* C13H14Cl2N4OZn (P2/c): r2SCAN+rVV10 shifted to the HSE06 gap zero-frequency electronic refractive index 1.75, ε∞ 3.07, index of refraction n for 589 nm light 1.79, static electronic birefringence 0.136, refractive-index anisotropy at 589 nm 0.156, Abbe no. 29
* Rb5Cl2F3 (C2/m): r2SCAN+rVV10 shifted to the HSE06 gap zero-frequency electronic refractive index 1.50, ε∞ 2.24, index of refraction n for 589 nm light 1.51, static electronic birefringence 0.002, refractive-index anisotropy at 589 nm 0.002, Abbe no. 63